Computed values

- clean W(110), surface W atom (bonded to 10 W, and to Cl of the adsorbate; level with the adsorbate-free surface's top heavy atom; one of 6 alike) beside reacted Cl2 (split into 2 × Cl (on W)), coverage 0.88 per nm²: PBEsol ΔSCF on r2SCAN+rVV10 geometries (remark: its lab check passed, but had no case like this; other products may be lower) W 4f7/2 binding energy (referenced to the Fermi level, calibrated to one measured line) 31.27 eV, W 4f7/2 binding energy shift relative to the substrate peak -0.12 eV